{"compound": "MnGeF4", "space_group": "C2/c", "method": "r2SCAN+U", "m_e* at 19° from a [m₀]": 0.82, "effective electron mass at 19° to the ab-plane normal [m₀]": 1.6}
{"compound": "trigonal potassium hexafluorogermanate", "method": "DFT (r2SCAN)", "m_e* in the ab plane [m₀]": 0.64, "electron effective mass along c [m₀]": 0.73}
{"compound": "C16H12Cl2O4", "space_group": "P-1", "method": "r2SCAN+rVV10", "electron effective mass m* along a direction tilted 2° from the reciprocal axis a* [m₀]": 4.1, "electron effective mass at 16° from the b axis [m₀]": 12, "effective electron mass at 18° to the ab-plane normal [m₀]": 23}
{"compound": "platinum iridium oxide Pt2IrO6", "space_group": "C2/m, #12", "method": "r2SCAN+rVV10", "electron mass 24° off the [101] direction [m₀]": 1.6, "m_e*[010] [m₀]": 5.8, "electron mass 18° off the [10−1] direction [m₀]": 8.1}
{"compound": "C6H12CaO12S2", "space_group": "P-1, #2", "method": "r2SCAN+rVV10", "electron effective mass at 2° from the b axis [m₀]": 5.8, "m_e* at 4° from a [m₀]": 7.9, "effective electron mass at 4° to the ab-plane normal [m₀]": 29}
{"compound": "C14H10Cl4Fe2N8", "space_group": "P21/c", "method": "r2SCAN+rVV10", "electron effective mass along c [m₀]": 9.4}
{"compound": "C12H18Br2N2O2", "space_group": "P-1, #2", "method": "r2SCAN+rVV10", "effective electron mass at 15° to the ab-plane normal [m₀]": 12, "electron effective mass at 18° from the b axis [m₀]": 26}
{"compound": "K5AtCl4", "space_group": "R-3m", "method": "r2SCAN+rVV10", "m_e* in the ab plane [m₀]": 0.42, "electron effective mass along c [m₀]": 0.40}
{"compound": "uranium tin sulfide U2SnS6", "space_group": "C2/m, #12", "method": "r2SCAN+rVV10", "m_e*[010] [m₀]": 7.7, "electron mass 11° off the [10−1] direction [m₀]": 11, "electron mass 9° off the [101] direction [m₀]": 21}
{"compound": "calcium bismuth vanadium oxide CaBiVO5", "space_group": "Pbca, #61", "method": "DFT (r2SCAN)", "electron effective mass along c [m₀]": 4.7, "electron mass parallel to the a-axis [m₀]": 5.6}
{"compound": "LiPaSeS2", "space_group": "P21/m, #11", "method": "DFT (r2SCAN)", "m_e*[010] [m₀]": 4.8, "electron effective mass along c [m₀]": 7.0, "electron effective mass m* parallel to the reciprocal axis a* [m₀]": 38}
{"compound": "cesium potassium gold arsenide Cs3KAu2As2", "space_group": "Pm, #6", "method": "r2SCAN+rVV10", "m_e*[010] [m₀]": 0.28, "electron effective mass m* along a direction tilted 6° from the reciprocal axis a* [m₀]": 0.46, "electron m* at 6° relative to the c axis [m₀]": 0.59}